DFT results

## hexagonal close-packed yttrium, at 1.5 GPa
DFT (PBEsol) results
theoretical VBM–CBM gap: 0.0 eV
measured: Y (α, P63/mmc) at ambient pressure: band gap 0 eV (a metal, no gap)